First-principles data

DFT-HSE06 gives Mg2Cu3Si (space group R-3m) a density of states within about 0.2 eV of the Fermi energy of 0.228 states/eV per atom.

DFT-PBEsol predicts that SnSi7 (space group R3) (remark: without LO-TO splitting) has a highest optical phonon frequency at Γ of 471 cm⁻¹.

PET-MAD-S 1.6 (machine-learned potential) predicts that CaMg2Se3 (space group Immm) has a ΔHf of -1.73 eV atom⁻¹.

rigid-ion Morse (force field) gives ordered Ba3Mg0.5Zn0.5O4 (space group R32) a vt (polycrystal) of 2.296 km s⁻¹ and a Debye temperature from elastic constants of 285.9 K.

DFT-r2SCAN gives Au5Cu (space group P-3m1) a mean atomic volume of 16.7 Å^3/atom.

DFT-PBEsol gives La3Cd (space group Pm-3m) a mean atomic volume of 30.5 Å^3/atom.

DFT-HSE06 gives NiB4 (space group R-3m) (+2% biaxial strain in the (0001) plane, other dimensions held) a computed VBM–CBM gap of 0.00 eV.

DFT-r2SCAN predicts that Ca2FeCo3Si2P2 (space group C2) has a density of states within about 0.4 eV of the Fermi energy of 0.461 states/eV per atom, a max. Γ phonon freq. (computed cell) of 413.2 cm⁻¹ and a mixing energy relative to CaCo2SiP and CaFe2SiP in the I4mm structure of -16.06 meV atom⁻¹.